Computed values

interstitial H near the interfaces of ZrO2 on an interfacial SiO2 layer on Si(001) (a-ZrO2, 2.0 Å from interface 3 = 2nd SiO2/ZrO2 interface, bonds to 1 O (charge +1) or 2 Zr (charge -1)) was studied in DFT-r2SCAN (remark: one site in one model; shallow levels aren't counted; its depth differs with its charge), where its q(EF = E_VBM), Si equals 1 e and its stable charge state at the Si CBM equals -1 e. V_Si near the interface of HfO2/SiO2 on Si(001) (3.0 Å into the silicon beneath its SiO2-covered top (001) surface (interface 1), position bonded to 4 Si) was studied in DFT-r2SCAN (remark: one site in one model; shallow levels aren't counted; a nearby site is lower; a lower state of another sort isn't counted), where its q(EF = E_VBM), Si equals 1 e and its stable charge state at the Si CBM equals -2 e. a regular Si-Si bond with added H and OH near the interface of SiO2 on Si(001) (model 3) (at a depth of 1.6 Å in the Si from interface 1) was studied in DFT-HSE06 (remark: one site in one model; shallow levels aren't counted; a lower structure may be missing; its depth differs with its charge), where its q(EF = E_VBM), Si equals 2 e and its stable charge state at the Si CBM equals 0.00 e. Within DFT-HSE06, an O vacancy with added H near the interface of Si4O5N2 on Si(001) (0.6 Å into the Si from interface 2) (remark: one site in one model; shallow levels aren't counted; a nearby site is lower; a lower state of another sort isn't counted) is found to have a q(EF = E_VBM), Si of 1 e and a stable charge state at the Si CBM of -1 e. a Si vacancy–H complex near the Si2N2O/Si(001) interface (at a depth of 3.5 Å in the Si from interface 1) was studied in TASK (remark: one site in one model; shallow levels aren't counted; a broken-symmetry spin state), where its q(EF = E_VBM), Si equals 0.00 e and its stable charge state at the Si CBM equals -2 e.